DFT results

Task: estimate the r2SCAN meta-GGA result for La5Ir2O12 in No. 12.
Answer: net spin moment 0.00 Bohr magnetons per atom

Q: What does r2SCAN+rVV10 with HSE06 band edges give for the K(i) defect in KNaTe in No. 62 (in the growth that favours it most)?
A: The formation energy with the Fermi level at midgap is 0.53 eV.

Task: estimate the r2SCAN meta-GGA result for the Ba3Si6O12N2 (11-21) surface in No. 147 (terminated by N over SiO).
Answer: surface energy γ 0.98 J/m²

Task: estimate the r2SCAN+rVV10 result for La3CuSnSe7 in No. 173.
Answer: shortest Cu–Se bond length 2.37 Å, shortest Sn–Se bond length 2.49 Å and shortest La–Se bond length 2.96 Å